According to AM05, CuAgPbTe3 in P1, triclinic (remark: doubtful: it includes the strain energy of another functional's geometry) has an enthalpy of mixing ΔH_mix from the Imm2 end members Cu2PbTe3 and Ag2PbTe3 of -0.329 meV atom⁻¹.

According to AM05, Cu3AgPb2Te6 in P1 (remark: doubtful: it includes the strain energy of another functional's geometry) has an enthalpy of mixing ΔH_mix from the Imm2 end members Cu2PbTe3 and Ag2PbTe3 of 0.313 meV atom⁻¹.